Within PET-OMat-S (machine-learned potential), Mn2FeCo3P3 (Amm2) is found to have a shear modulus (Hill average) of 86.70 GPa, a Young's modulus (Hill average) of 225.9 GPa, a highest zone-centre vibration of the computed cell of 419.1 cm⁻¹, an energy of mixing from MnCoP and FeCoP in the P-62m structure of 1.743 meV/atom, a Poisson's ratio (Hill average) of 0.303 and a longitudinal speed of sound in a polycrystal of 6.529 km/s. Cd2 Hg2 S3 Se1 (Pmm2) was studied in PET-MAD-S 1.6 (machine-learned potential), where its shear modulus (Hill average) equals 13.40 GPa, its Young's modulus (Hill average) equals 37.12 GPa, its Poisson's ratio (Hill average) equals 0.385, its longitudinal speed of sound in a polycrystal equals 3.391 km/s, its transverse speed of sound in a polycrystal equals 1.464 km/s and its elastic Debye temperature equals 165.0 K.